Calculated properties

We ran DFT (PBEsol) on the band of the bend of OH bonded to Si (mixed with the Si-O stretch of OH bonded to Si; motion of the slab's own bonds; 5 modes per cell) at the reacting site after the step O-SiMe3* + BCl3 → O-BCl2* + SiMe3Cl (earlier: SiMe3(NMe2) binds at O-H and loses NMe2 as HNMe2) on α-cristobalite SiO2(101) with 4.9 single silanols per nm² (1.6 nm² cell) (remark: not checked against measurements; the product may have lower forms) and found that its I_IR per cell (E ⊥ surface) is 250 km/mol.
We ran rev-vdW-DF2 on the band of the C-H stretch of CH2 bonded to C and three Ru (the higher in wavenumber of 2 such; one mode per cell) at the reacting site before the step Et* + H* → C2H6 (earlier: C2H6 dissociates at a bond to H) on bare Ru(0001) (1.0 nm² cell) (remark: not checked against measurements) and found that its I_IR per cell (E ⊥ surface) is 1.9 km/mol.